We ran r2SCAN meta-GGA on Mn8FeCoGa2 in P-1 (remark: doubtful: it includes the strain energy of another functional's geometry) and found that its ΔE_mix vs. C2/m Mn4FeGa and C2/m Mn4CoGa is -0.659 meV per atom.